Calculated properties

r²SCAN+SOC run on TaTi7Ru6Cu2 (Cm), close pair (remark: doubtful: it includes the strain energy of another functional's geometry) finished: interaction energy of the pair (negative for attraction) = 0.053 eV
r²SCAN+D4 run on Rb3Ag3SbSe8 (No. 1), middle pair (remark: doubtful: the reference from which the result counts may be unsound) finished: interaction energy of the pair (negative for attraction) = 0.209 eV
BLYP run on ScCu5Ga6Si (No. 8), close pair (remark: doubtful: it includes the strain energy of another functional's geometry) finished: interaction energy of the pair (negative for attraction) = 0.084 eV
PET-OMAD-S (machine-learned potential) run on Sn6GaGe8C3 (No. 8), close pair finished: interaction energy of the pair (negative for attraction) = 0.170 eV
LDA run on ordered Ga7.5Al4.5Se6S5P (No. 8), far pair (remark: doubtful: it includes the strain energy of another functional's geometry) finished: interaction energy of the pair (negative for attraction) = -0.254 eV
r²SCAN-L run on Nb5AsTe2 (No. 8), close pair (remark: doubtful: it includes the strain energy of another functional's geometry) finished: interaction energy of the pair (negative for attraction) = -0.283 eV
HSE06 run on Mg7PbGe4 (No. 8), far pair (remark: doubtful: it includes the strain energy of another functional's geometry) finished: interaction energy of the pair (negative for attraction) = -0.866 eV
HSE06 run on Ni12CrGe5 (No. 189), far pair (remark: doubtful: it includes the strain energy of another functional's geometry) finished: interaction energy of the pair (negative for attraction) = 1.214 eV
r²SCAN+D3(BJ) run on Ta3W3S6SbTe5 (No. 8), middle pair (remark: doubtful: the cells may differ in a second way, such as a distortion that only some of them made, so their differences needn't come from the stated change) finished: interaction energy of the pair (negative for attraction) = -0.717 eV
r²SCAN+rVV10 run on Mg6FePd5In2 (No. 12), middle pair (remark: doubtful: it includes the strain energy of another functional's geometry) finished: interaction energy of the pair (negative for attraction) = -0.059 eV
N12 run on Sc4In2Al2ON7 (No. 8), close pair (remark: doubtful: it includes the strain energy of another functional's geometry) finished: interaction energy of the pair (negative for attraction) = 0.344 eV
HSE06 run on ZnIn5As5Sb (No. 42), far pair (remark: doubtful: it includes the strain energy of another functional's geometry) finished: interaction energy of the pair (negative for attraction) = -0.006 eV
HSE06 run on La6Sc3Pd2Ir10Sb9 (C2), middle pair (remark: doubtful: it includes the strain energy of another functional's geometry) finished: interaction energy of the pair (negative for attraction) = 0.078 eV
r²SCAN+D3(BJ) run on Hf3Ti3TeS5Se6 (No. 157), close pair finished: interaction energy of the pair (negative for attraction) = -0.042 eV
optPBE-vdW run on In2Ta2CO7 (No. 2), close pair (remark: doubtful: it includes the strain energy of another functional's geometry) finished: interaction energy of the pair (negative for attraction) = -5.040 eV
PBEsol run on Na2Pb25Se27 (R3m), far pair (remark: doubtful) finished: interaction energy of the pair (negative for attraction) = 0.521 eV